Calculated properties

Compound; Symmetry; Theory; E_rel (reference: Pmma ordering, 25% unlike pairs) [meV per atom]
In4SbBi3; I4mm; PBE+D3(BJ); 1.052